Computed values

Crystal & Theory & Remark & Adatom adsorption energy E$_{ads}$ (gas-phase atom as zero, negative if bound) [eV] \\
\hline
N monomer on Mo(110) & DFT (PBEsol) & not checked against measurements & -7.344 \\
single Co adatom on Ru(0001) with 0.25 ML Sn substituted into the top layer & RPBE & the same calculation in r2SCAN+rVV10 missed its lab check on metal adatoms; the added element's arrangement is assumed & -3.205 \\
Ni monomer on Cu(100) & DFT (PBEsol) & the same calculation in r2SCAN+rVV10 missed its lab check on metal adatoms & -4.091 \\